First-principles data

Within r²SCAN+rVV10, tetragonal KTl3CuCl5 in #115 is found to have a net magnetic moment μ of 0.00 μB per atom.